Calculations on B2 LiMg in Pm-3m with DFT-PBEsol (remark: without LO-TO splitting) yield a top optical phonon of 324 cm⁻¹.